DFT results

At the PBE+D3(BJ) level, I at the Se position (site 1 of 4) in Mo3SSe4Te (No. 8) (1/12 substitution) shows a theoretical maximum bandgap in the neighbourhood of the Fermi energy of 0.726 eV and a theoretical energy gap between occupied and unoccupied states of 0.000 eV.

At the PET-OMat-S+D3(BJ) (machine-learned potential) level, a sheet of Al2TeSe (R3m) (1 layer) shows a cleavage energy Ecl of 0.3 J/m².